crystal, symmetry, theory, ΔEf [eV atom⁻¹], expt.
MgTi5N6, C2/m, PBEsol, -1.78, -
Li4IrO4, I4/m, r2SCAN, -1.68, -
triclinic CuNbO3F, P-1, r2SCAN, -2.29, -
orthorhombic VW, Cmmm, r2SCAN, -0.07, -
tetragonal Sc3MgIn4, I4/mmm, r2SCAN, -0.47, -
tetragonal Cu2BeGeSe4, I-42m, HSE06+D3, -0.44, -
orthorhombic BaMg4Ge2, Cmmm, PBEsol, -0.36, -
zinc-blende BN, -, HSE06, -1.29, "formation enthalpy -266.8 kJ/mol (cubic (c-BN), 298 K, fluorine combustion calorimetry)"
orthorhombic Cu2SnSe2S, Cmc2_1, HSE06, -0.39, -
trigonal CaCd2O3, P-3m1, r2SCAN, -1.93, -
monoclinic In2Cr3O8, C2/m, r2SCAN, -2.13, -
monoclinic AgIn31Te16Se32, Cm, r2SCAN+rVV10, -0.54, -
Cd3BeTe4, I-42m, HSE06, -0.55, -
triclinic BaSi7P10, P1, r2SCAN, -0.37, -
orthorhombic Y3AsSe2, Immm, r2SCAN, -2.00, -
tetragonal AlPO4, I-4, r2SCAN+rVV10, -2.87, "AlPO4 (phase not stated): formation enthalpy -2.9949 eV/atom (single crystal, 298 K)"
cubic BaAu4Bi12, Im-3, r2SCAN+rVV10, -0.13, -
monoclinic Ca8TaMo15O32, C2, r2SCAN+U, -2.38, -
Hf6C5, C2/m, r2SCAN, -1.05, -
tetragonal NiTa2O6, P4_2/mnm, r2SCAN+rVV10, -2.74, -
hexagonal V64AlSi31C32, P-6m2, r2SCAN, -0.59, -
orthorhombic CoBe3, Immm, r2SCAN, -0.23, -
full-Heusler Fe2TaAl, Fm-3m, r2SCAN, -0.29, -
monoclinic Ag8Cd3Sn4WSe12S4, Cm, r2SCAN+rVV10, -0.31, -
tetragonal Ca3Ga2O6, I4/mmm, HSE06, -2.50, -
Pb15HfZr16O48, Cm, r2SCAN, -2.72, -
orthorhombic MgCd2Se3, Imm2, r2SCAN+rVV10, -0.97, -
NaFe3O5, Pnnm, r2SCAN+U, -1.73, -
rhombohedral BiGeTe3, R-3, r2SCAN, -0.20, -
orthorhombic La2SiP, Cmcm, HSE06, -1.31, -
UCoGa5, P4/mmm, r2SCAN, -0.38, -
orthorhombic La4Ni3Sn8, Pmm2, r2SCAN+rVV10, -0.74, -